First-principles data

DD-RSH-CAM predicts that Se replacing O in α-niobium dioxide (I41/a) (16f Wyckoff site, 3 Nb neighbours, mean distance 2.04 Å) (remark: this charge state isn't settled) has a distance from the Se atom to its nearest neighbour, Nb (charge +2) of 2.41 Å, a displacement of the Se atom from the lattice site (charge +2) of 0.12 Å, a distance from the Se atom to its nearest neighbour, Nb (charge 0) of 2.41 Å and a displacement of the Se atom from the lattice site (charge 0) of 0.12 Å.